We ran r²SCAN on HfTaC$_2$ (space group R-3m) and found that its r2SCAN square-wire resistivity ρ (w = 8 nm, T = 300 K) is 29.8 micro-ohm cm.
We ran r²SCAN on TaAu$_2$ (space group I4/mmm) and found that its r2SCAN square-wire resistivity ρ (w = 8 nm, T = 300 K) is 15.3 micro-ohm cm.
When Zr$_3$CoSi$_3$ (space group Cmcm) is calculated with r²SCAN, the r2SCAN square-wire resistivity ρ (w = 8 nm, T = 300 K) is 26.2 micro-ohm cm.